Formula  Case  Theory  Remark  Band position (harmonic approximation) [1/cm]
a-SiO$_2$ with 4.1 surface OH sites per nm²  loss peak (mostly the bend of OH bonded to Si) in the infrared difference spectrum (after less before, reacting groups only, field normal to the surface, 20 cm-1 line width) of the step O-H* + SiMe3(OEt) → O-SiMe2(OEt)* + CH4, cell area 1.5 nm²  r2SCAN+rVV10  such values missed their lab check in r2SCAN+rVV10; one small patch, and a learned potential made the glass; the product may have lower forms  1145